{"compound": "BiSbP₂Te₆", "space_group": "Cm", "method": "r²SCAN+D3(BJ)", "a-axis lattice constant [Å]": 14.58, "length of lattice vector b [Å]": 4.105, "cell parameter along the c axis [Å]": 10.42, "volumetric mass density [g/cm^3]": 6.227, "mean nearest-neighbor separation [Å]": 2.747, "β angle of the conventional unit cell [°]": 97.80}
{"compound": "NiCrSb₂", "space_group": "P6₃/mmc", "method": "HSE06", "remark": "not the ground state", "formation energy from the elements [eV atom⁻¹]": -0.14}
{"compound": "HfWTi₃C₅", "space_group": "R3m", "system": "4 GPa", "method": "PBEsol", "V/N [A^3/atom]": 10.3}
{"compound": "Pd2In", "space_group": "C2/m", "method": "PBEsol", "Debye temperature from elastic constants [K]": 289.3}
{"compound": "LaNiIn", "space_group": "P-62m", "method": "vdW-DF2", "formation energy from the elements [eV atom⁻¹]": -0.49}
{"compound": "AlGaS₂Te", "space_group": "Imm2", "method": "HSE06", "ΔE relative to the Pmm2 configuration [meV per atom]": -0.174}
{"compound": "Ga₄Al₂PSb₅", "space_group": "P3m1", "method": "r2SCAN", "formation energy from the elements [eV atom⁻¹]": -0.25}
{"compound": "MgCu₅O₆", "space_group": "P4mm", "system": "3 GPa", "method": "r²SCAN+rVV10", "density of states within about 0.4 eV of the Fermi energy [states/eV per atom]": 0.382}
{"compound": "GaBiSe", "space_group": "R-3m", "method": "rev-vdW-DF2", "density of states within about 0.2 eV of the Fermi energy [states/eV per atom]": 0.430}
{"compound": "Ag₂Al₂GeO₆", "space_group": "C2/m", "method": "PBEsol", "calculated bandgap energy [eV]": 1.09}
{"compound": "zirconium trisulphide (ZrS₃)", "space_group": "P2₁/m", "system": "shear strain of +4.5% between the [001] and [010] directions", "method": "rev-vdW-DF2", "me* [mₑ]": 0.76}
{"compound": "Zr₃GeP", "space_group": "Cmcm", "method": "HSE06", "lowest zone-centre optic mode frequency (negative when imaginary) [cm-1]": 93.12}
{"compound": "wurtzite magnesium selenide", "system": "-1.5% strain applied along the [1-100] axis", "method": "HSE06@PBE", "calculated direct band gap [eV]": 3.608, "expt.": "unstrained MgSe (zinc blende, F-43m): band gap = 4.05 eV (300 K)"}
{"compound": "Na₂ThSb₂", "space_group": "P-3m1", "method": "HSEsol", "calculated direct band gap [eV]": 1.521, "Voigt–Reuss–Hill shear modulus [GPa]": 22.04, "VRH Young's modulus [GPa]": 58.52, "elastic stiffness constant C11 [GPa]": 87.28, "elastic stiffness constant C12 [GPa]": 38.34, "elastic stiffness constant C13 [GPa]": 44.76}
{"compound": "SnMgSSe", "system": "2D sheet, under an in-plane biaxial strain of +1.5%", "method": "r2SCAN", "remark": "doubtful", "electron affinity χ [eV]": 4.22}
{"compound": "γ-MgH2", "space_group": "Pbcn", "system": "+0.8% uniaxial strain along [010]", "method": "HSE06", "calculated bandgap energy [eV]": 4.78}